Simulation summary

Calculations on the NH3* + Br* → NH2* + HBr* step on the (321) surface of Mo with harmonic transition-state theory on rev-vdW-DF2 (remark: this method missed its lab check on barriers; only an estimate, as no saddle converged) yield a lg(kf/s⁻¹) at 200 °C, site-normalised, unit coverages of -2.7, a lg(kf/s⁻¹) at 300 °C, site-normalised, unit coverages of 0.0, a lg(kf/s⁻¹) at 400 °C, site-normalised, unit coverages of 1.9 and a log10(k_rev/s⁻¹) at 300 °C, per site at unit coverages of 11.7.

With harmonic transition-state theory on rev-vdW-DF2, we obtain for the CH3C(O)NCH* + O* → CH3C(O)NC* + OH* step on the (0001) surface of Ru (remark: this method missed its lab check on barriers) a lg(kf/s⁻¹) at 200 °C, site-normalised, unit coverages of -3.0, a lg(kf/s⁻¹) at 300 °C, site-normalised, unit coverages of 0.0, a lg(kf/s⁻¹) at 400 °C, site-normalised, unit coverages of 2.1 and a log10(k_rev/s⁻¹) at 300 °C, per site at unit coverages of 3.0.